First-principles data

We ran r²SCAN+rVV10 on an otherwise bare amorphous HfO2 slab carrying 15.1 adsorbed HF per nm² (A = 1.20 nm² per surface cell) (remark: a rebuilt layer, which a real surface needn't reach; one patch of a glass that a learned potential made) and found that its average Bader charge, before surface modification, on surface Hf atoms that receive 2 added F is 2.67 e, its mean net atomic charge (Bader) after modification, surface Hf with 2 added F neighbors is 2.77 e, its mean interatomic distance, prior to modification, along the Hf–O back bonds that stay intact, for surface Hf binding 2 added F is 2.109 Å and its mean bond distance from surface Hf carrying 2 added F to its back-bonded O neighbours, intact bonds, after modification is 2.137 Å.